DFT results

rev-vdW-DF2 run on Al(CH3)2Cl adsorbate on the CoAl(110) slab with mixed Al–Co termination and a pre-existing adlayer of 6.6 CH3 units per nm², slab area 0.91 × 10⁻¹⁴ cm² per cell (remark: the layer rearranges into a higher form than its reference, and a lower one may exist; an adsorbed state may be short-lived) finished: nearest surface Co distance from adsorbate Al = 2.49 angstrom, shortest aluminum-aluminum bond from adsorbate to surface = 3.13 angstrom, nearest surface Al distance from adsorbate Cl = 2.59 angstrom, d_max(Al-C) within the adsorbate = 2.01 angstrom, d_Al–Cl of the adsorbed species = 2.39 angstrom